Calculated properties

r2SCAN molecular dynamics run on rearranged form of amorphous SiO2 with free OH, then modified (added HCl: 2.8 per nm²), recoil ejection of HCl from the surface, kick along the outward normal to the group HCl as a whole, which has no covalent bonds to the surface and whose Cl lies 1.35 Å below the highest atom, 1.45 nm² cell at 0 K, one trajectory after a recoil of 0.7143 eV (remark: a learned potential made the glass) finished: force pulling the HCl back (at 26.8 fs) = 0.09 eV/Å, force pulling the HCl back (at 53.8 fs) = 0.18 eV/Å, force pulling the HCl back (at 83.8 fs) = 0.11 eV/Å, force pulling the HCl back (at 115.3 fs) = 0.20 eV/Å, force pulling the HCl back (at 149.8 fs) = 0.13 eV/Å, force pulling the HCl back (at 187.3 fs) = 0.13 eV/Å